| Crystal | Space group | System | Theory | Remark | Result |
|---|---|---|---|---|---|
| In2B2As3Sb | Cm, #8 | neutral vacancy on the indium sublattice (VIn) (next to 2 As and 2 Sb), 48-atom cell | r²SCAN+SOC | - | density of states within about 0.4 eV of the Fermi level 0.068 states/eV per atom |
| Mg2Cu4Si2S2SbTe5 | P1, #1 | middle pair | rev-vdW-DF2 | doubtful: it includes the strain energy of another functional's geometry | interaction energy of the pair (negative for attraction) -0.099 eV |
| SrLaIn | P63/mmc, #194 | - | PBEsol | - | elastic constant C44 23.90 GPa; Poisson's ratio (Hill average) 0.225; longitudinal speed of sound in a polycrystal 3.474 km/s; transverse speed of sound in a polycrystal 2.071 km/s; elastic Debye temperature 212.9 K |
| Ga4Al2PSb5 | R3 | - | PBEsol | - | formation energy -0.1 eV per atom |
| Y6Sb5Se | C2/m | (010) surface, 12.8 Å film | HSE06 | - | theoretical band gap 0.0 eV |
| rhombohedral arsenic telluride | - | bismuth-for-arsenic substitution (BiAs), 1 in 14 | PET-OMat-S+D3(BJ) (machine-learned potential) | - | substitution energy -0.2 eV |
| Ag2GeSSe2 | Cmc21, #36 | - | PET-OMat-S (machine-learned potential) | - | formation energy -0.2 eV per atom |
| In6P4AsSb | C2, #5 | neutral oxygen at an interstitial site (O_i), 36-atom cell, from the pure elements | HSE06 | doubtful: it includes the strain energy of another functional's geometry | formation energy -1.3 eV |
| HfVS2Se2 | C2/m | sheet, 2 layers | MVS | - | density of states within about 0.2 eV of the Fermi level 0.447 states/eV per atom; spin polarisation near the Fermi level 91.35 %; largest spin moment on one atom 1.293 μB |
| Ta2VO6 | P-31m, #162 | neutral hydrogen at an interstitial site (H_i), 27-atom cell, from the pure elements | r2SCAN | - | formation energy 0.9 eV |
| Ag2AlGaS2Te2 | C2, #5 | - | HSE06 | - | mean distance from Ga to its 4 nearest neighbours 2.460 Å; mean distance from Al to its 4 nearest neighbours 2.440 Å |
| Sc8AlInSe2S4 | C2/m, #12 | - | r2SCAN | - | density of states within about 0.4 eV of the Fermi level 0.437 states/eV per atom; energy of mixing from Sc4InSeS2 and Sc4AlSeS2 in the P2/m structure 2.041 meV/atom |